RPBE on rescaled r2SCAN geometries run on cubic Cu (copper) (Fm-3m, cubic), (100) cleavage through a layer of interstitial F, 3.92 F per nm² or 1 per 4 primitive cells of the plane, neutral cell, cut between atomic planes 1.79 Å apart (remark: not checked against measurements) finished: change in the work of rigid separation from the pure host value, per fluorine atom = -2.27 eV, ideal cleavage strength (rigid separation, estimated at the opening where the r2SCAN stress peaks) = 9.71 GPa, peak traction change Δσ_max/σ_max,0 relative to the pure crystal (estimated at the r²SCAN peak opening) = -46.8 %